Nb5H4 in I4/m
functional: DFT-r2SCAN
average atomic basin volume of niobium from Bader analysis: 16.6 Å^3
average atomic basin volume of hydrogen from Bader analysis: 4.7 Å^3

Na₃GdC₃O₉ in Ama2, No. 40
functional: DFT-r2SCAN
hole effective mass along the a axis: 1.7 m_e
hole effective mass along c: 5.1 m_e
hole effective mass along [010]: 7.1 m_e

Ga₂Ca₃GeSi in Imm2, No. 44
functional: DFT-r2SCAN
atomic volume: 23.8 Å^3/atom

GaAu₂Br₆ in C2/c, No. 15
functional: r2SCAN+rVV10
g(EF): 0.21 per eV per atom